Simulation summary

When a loss peak (mostly the antisymmetric Si-O stretch of O bonded to two Si) in the infrared difference spectrum (after less before, reacting groups only, field normal to the surface, 20 cm-1 line width) of the step O-SiMe3* + SiH2(NEt2)2 → O-SiH2(NEt2)* + SiMe3(NEt2) (earlier: SiMe3(NMe2) binds at O-H and loses NMe2 as HNMe2) on α-cristobalite SiO2(101) with 4.9 single silanols per nm² (1.6 nm² cell) is calculated with r²SCAN+rVV10 (remark: such values missed their lab check in r2SCAN+rVV10; the product may have lower forms), the harmonic wavenumber is 1084 cm-1.